Task: estimate the BEEF-vdW on rev-vdW-DF2 geometries result for an ordered monolayer of the alcohol C12H26O (R-OH → RO* + ½ H2, R = dodecyl) on pristine NiAl(110) (4.33 molecules per square nanometre, with 1 in the computational cell) (remark: this kind of calculation missed its lab check; such changes were mostly too negative).
Answer: change in work function on coating -1.83 eV

Q: What does BEEF-vdW on rev-vdW-DF2 geometries give for an ordered monolayer of the amine C6H7N (R-NH2 → RNH2*, R = phenyl) on bare Rh(111) (4.02 molecules per nm², 2 per cell) (remark: this kind of calculation missed its lab check; such changes were mostly too negative)?
A: The change in work function on coating is -2.35 eV.

Q: What does BEEF-vdW on rev-vdW-DF2 geometries give for an ordered monolayer of the carboxylic acid C7H6O2 (R-COOH → RCOO* + ½ H2, R = phenyl) on clean Au(111) single-crystal surface (3.92 molecules per square nanometre, with 2 in the computational cell) (remark: this kind of calculation missed its lab check; such changes were mostly too negative; without the herringbone reconstruction)?
A: The change in work function on coating is -0.79 eV.

Task: estimate the optB88-vdW on rev-vdW-DF2 geometries result for an ordered monolayer of the thiol C10H5F17S (R-SH → RS* + ½ H2, R = 1H,1H,2H,2H-perfluorodecyl) on clean Pt(111) single-crystal surface (2.5 molecules per square nanometre, with 1 in the computational cell) (remark: this kind of calculation missed its lab check; such changes were mostly too negative; noisy by about 0.05 eV).
Answer: change in work function on coating -0.72 eV

Q: What does BEEF-vdW on rev-vdW-DF2 geometries give for an ordered monolayer of the phosphonic acid C6H7O3P (R-PO(OH)2 → RPO3H* + H*, R = phenyl, H* on a surface anion) on α-Al2O3 (surface orientation (1-102), no adsorbates) (4.11 molecules per square nanometre, with 2 in the computational cell) (remark: this kind of calculation missed its lab check; such changes were mostly too negative; protons moved, so the layer isn't quite the equation's product)?
A: The change in work function on coating (the step in the vacuum level, with no band bending) is -0.65 eV.

Q: What does optB88-vdW on rev-vdW-DF2 geometries give for an ordered monolayer of the silanetriol C6H8O3Si (O-H* + R-Si(OH)3 → O-Si(OH)2R* + H2O, R = phenyl) on hydroxylated rutile SnO2(110), with 4.7 terminal OH and 4.7 bridging OH per nm² (3.11 molecules per square nanometre, with 2 in the computational cell) (remark: this kind of calculation missed its lab check; sensitive to the slab's thickness; such changes were mostly too negative; the silanes aren't cross-linked; includes a rearrangement of the surface)?
A: The change in work function on coating (the step in the vacuum level, with no band bending) is 0.33 eV.

Q: What does BEEF-vdW on rev-vdW-DF2 geometries give for an ordered monolayer of the sulfonic acid C4H10O3S (R-SO3H → RSO3* + ½ H2, R = butyl) on pristine RuAl(110) (3.19 molecules per square nanometre, with 2 in the computational cell) (remark: this kind of calculation missed its lab check; r2SCAN+rVV10's magnetism here may be an artefact; such changes were mostly too negative)?
A: The change in work function on coating is -1.91 eV.

Q: What does rev-vdW-DF2 give for an ordered monolayer of the thiol C12H23F3S (R-SH → RS* + ½ H2, R = 12,12,12-trifluorododecyl) on pristine TiN(100) (3.74 molecules per square nanometre, with 1 in the computational cell) (remark: this kind of calculation missed its lab check; such changes were mostly too negative)?
A: The change in work function on coating is 2.22 eV.

Task: estimate the r2SCAN+rVV10 on rev-vdW-DF2 geometries result for an ordered monolayer of the thiol C10H5F17S (R-SH → RS* + ½ H2, R = 1H,1H,2H,2H-perfluorodecyl) on uncoated W2N(001) in the tetragonal β-Mo2N structure type (3.64 molecules per square nanometre, with 2 in the computational cell) (remark: this kind of calculation missed its lab check; such changes were mostly too negative).
Answer: change in work function on coating 0.27 eV

Task: estimate the BEEF-vdW on rev-vdW-DF2 geometries result for an ordered monolayer of the alcohol C10H5F17O (R-OH → RO* + H*, R = 1H,1H,2H,2H-perfluorodecyl, H* on a surface anion) on ZrO2(001) (monoclinic, clean surface) (3.73 molecules per square nanometre, with 1 in the computational cell) (remark: this kind of calculation missed its lab check; such changes were mostly too negative; the surface may rebuild to a lower form).
Answer: change in work function on coating (the step in the vacuum level, with no band bending) 0.79 eV

Q: What does BEEF-vdW on rev-vdW-DF2 geometries give for an ordered monolayer of the thiol C6H6S (R-SH → RS* + H*, R = phenyl, H* on a surface anion) on bare rutile TiO2(110) (3.49 molecules per square nanometre, with 2 in the computational cell) (remark: this kind of calculation missed its lab check; sensitive to the slab's thickness; such changes were mostly too negative; protons moved, so the layer isn't quite the equation's product)?
A: The change in work function on coating (the step in the vacuum level, with no band bending) is -0.98 eV.

Q: What does r2SCAN+rVV10 on rev-vdW-DF2 geometries give for an ordered monolayer of the phosphonic acid C12H11O3P (R-PO(OH)2 → RPO3H* + ½ H2, R = biphenyl-4-yl) on clean Ta(110) single-crystal surface (5.21 molecules per square nanometre, with 2 in the computational cell) (remark: this kind of calculation missed its lab check; such changes were mostly too negative; a proton has passed between the heads, so the equation gives their average form)?
A: The change in work function on coating is -3.01 eV.

Task: estimate the r2SCAN+rVV10 on rev-vdW-DF2 geometries result for an ordered monolayer of the thiol C10H5F17S (R-SH → RS* + H*, R = 1H,1H,2H,2H-perfluorodecyl, H* on a surface anion) on bare rutile GeO2(110) (3.74 molecules per square nanometre, with 2 in the computational cell) (remark: this kind of calculation missed its lab check; sensitive to the slab's thickness; such changes were mostly too negative).
Answer: change in work function on coating (the step in the vacuum level, with no band bending) -0.47 eV

Q: What does r2SCAN+rVV10 on rev-vdW-DF2 geometries give for an ordered monolayer of the amine C6H7N (R-NH2 → RNH2*, R = phenyl) on clean Ti(0001) single-crystal surface (3.37 molecules per square nanometre, with 1 in the computational cell) (remark: this kind of calculation missed its lab check; r2SCAN+rVV10's magnetism here may be an artefact; such changes were mostly too negative; a ring has leant over, and binds through its carbons; without spin, though the layer may be magnetic)?
A: The change in work function on coating is -2.30 eV.

Task: estimate the BEEF-vdW on rev-vdW-DF2 geometries result for an ordered monolayer of the sulfonic acid C6H6O3S (R-SO3H → RSO3* + ½ H2, R = phenyl) on clean Al(111) single-crystal surface (4.84 molecules per square nanometre, with 2 in the computational cell) (remark: this kind of calculation missed its lab check; such changes were mostly too negative; a thicker slab binds a little more weakly).
Answer: change in work function on coating -1.94 eV

Task: estimate the BEEF-vdW on rev-vdW-DF2 geometries result for an ordered monolayer of the carboxylic acid C13H23F3O2 (R-COOH → RCOO* + ½ H2, R = 12,12,12-trifluorododecyl) on clean Ni(111) single-crystal surface (4.81 molecules per square nanometre, with 1 in the computational cell) (remark: this kind of calculation missed its lab check; such changes were mostly too negative).
Answer: change in work function on coating 0.24 eV

Q: What does BEEF-vdW on rev-vdW-DF2 geometries give for an ordered monolayer of the amine C6H7N (R-NH2 → RNH2*, R = phenyl) on pristine ZrN(100) (4.77 molecules per square nanometre, with 2 in the computational cell) (remark: this kind of calculation missed its lab check; such changes were mostly too negative; its size may be too small, as electrons may leak into the layer)?
A: The change in work function on coating is -0.81 eV.

Q: What does rev-vdW-DF2 give for an ordered monolayer of the phosphonic acid C10H6F17O3P (R-PO(OH)2 → RPO3* + H2, R = 1H,1H,2H,2H-perfluorodecyl) on clean Ag(111) single-crystal surface (2.32 molecules per square nanometre, with 1 in the computational cell) (remark: this kind of calculation missed its lab check; such changes were mostly too negative)?
A: The change in work function on coating is 1.78 eV.

Q: What does r2SCAN+rVV10 on rev-vdW-DF2 geometries give for an ordered monolayer of the carboxylic acid C7H6O2 (R-COOH → RCOO* + H*, R = phenyl, H* on a surface anion) on pristine MgO(100) (4.55 molecules per square nanometre, with 2 in the computational cell) (remark: this kind of calculation missed its lab check; such changes were mostly too negative)?
A: The change in work function on coating (the step in the vacuum level, with no band bending) is 0.48 eV.

Q: What does optB88-vdW on rev-vdW-DF2 geometries give for an ordered monolayer of the amine C6H7N (R-NH2 → RNH2*, R = phenyl) on clean Pd(111) single-crystal surface (5.09 molecules per square nanometre, with 2 in the computational cell) (remark: this kind of calculation missed its lab check; r2SCAN+rVV10's magnetism here may be an artefact; such changes were mostly too negative; noisy by about 0.05 eV; not every molecule is bonded to the surface; without spin, though the layer may be magnetic)?
A: The change in work function on coating is -1.79 eV.

Task: estimate the optB88-vdW on rev-vdW-DF2 geometries result for an ordered monolayer of the silanetriol C6H8O3Si (O-H* + R-Si(OH)3 → O-Si(OH)2R* + H2O, R = phenyl) on OH-saturated 4H-SiC(0001), each outermost Si carrying one OH (3.49 molecules per square nanometre, with 2 in the computational cell) (remark: this kind of calculation missed its lab check; on the hexagonally stacked one of this polytype's two terraces; such changes were mostly too negative; the silanes aren't cross-linked; the uncoated slab has two close forms, which differ in work function).
Answer: change in work function on coating (the step in the vacuum level, with no band bending) -0.08 eV

Q: What does r2SCAN+rVV10 on rev-vdW-DF2 geometries give for an ordered monolayer of the phosphonic acid C12H24F3O3P (R-PO(OH)2 → RPO3H* + H*, R = 12,12,12-trifluorododecyl, H* on a surface anion) on pristine AlN(10-10) (3.24 molecules per square nanometre, with 1 in the computational cell) (remark: this kind of calculation missed its lab check; such changes were mostly too negative; protons moved, so the layer isn't quite the equation's product)?
A: The change in work function on coating (the step in the vacuum level, with no band bending) is 1.63 eV.

Task: estimate the r2SCAN+rVV10 on rev-vdW-DF2 geometries result for an ordered monolayer of the thiol C6H6S (R-SH → RS* + ½ H2, R = phenyl) on clean Nb(110) single-crystal surface (3.72 molecules per square nanometre, with 2 in the computational cell) (remark: this kind of calculation missed its lab check; such changes were mostly too negative; a ring has leant over, and binds through its carbons).
Answer: change in work function on coating -1.75 eV

Q: What does rev-vdW-DF2 give for an ordered monolayer of the thiol C8H18S (R-SH → RS* + ½ H2, R = octyl) on bare WC(0001), ending in W (4.55 molecules per nm², 1 per cell) (remark: this kind of calculation missed its lab check; such changes were mostly too negative)?
A: The change in work function on coating is -2.27 eV.